DFT results

| Crystal | Space group | Case | Method | Remark | Highest zone-center phonon frequency [cm⁻¹] |
|---|---|---|---|---|---|
| PbCoRuO₆ | P312 | at p = 6 GPa | MACE-MPA-0 (machine-learned potential) | without LO-TO splitting | 595 |
| Ba2LaNbO6 | C2/m | +1% uniaxial strain along [100] | HSE06 hybrid DFT | without LO-TO splitting | 776 |
| MoSrBa₂O₆ | Fm3̄m | - | DFT (PBEsol) | without LO-TO splitting | 816 |
| PtPdW | Cmcm | - | PET-MAD-S 1.6 (machine-learned potential) | without LO-TO splitting | 239 |
| Ga₂B₅N₆P | R3m | - | r2SCAN meta-GGA | without LO-TO splitting | 1220 |
| V₄TaCN₄ | P3m1 | - | SevenNet-0 (machine-learned potential) | without LO-TO splitting | 612 |
| Zn₂Mg₂Ba | Cmmm | - | PET-OMat-S (machine-learned potential) | without LO-TO splitting | 198 |
| dilead silicate (Pb₂SiO₄) | I4/mmm | - | HISS | without LO-TO splitting | 740 |
| InZr₃ | P6₃/mmc | - | PET-OMat-S (machine-learned potential) | without LO-TO splitting | 186 |
| Ni₅Ta | Cmmm | - | r2SCAN meta-GGA | without LO-TO splitting | 275 |
| Sr₂BaO₃ | P3̄m1 | - | r2SCAN+D3(BJ) | without LO-TO splitting | 438 |
| In4GaAsBi4 | R3m | - | DFT (PBEsol) | without LO-TO splitting | 192 |
| Ba2CaS3 | Immm | on the lattice of Ba2SrS3 | r2SCAN meta-GGA | without LO-TO splitting | 215 |
| Ni₂Co₂Ru | R3̄m | (0001) in-plane biaxial strain of +1.6%, no out-of-plane cell relaxation | r2SCAN meta-GGA | without LO-TO splitting | 274 |
| SnCoCa | P4/nmm | - | HISS | without LO-TO splitting | 198 |
| Ga₂Mg₃O₆ | R3m | - | MACE-MPA-0 (machine-learned potential) | without LO-TO splitting | 615 |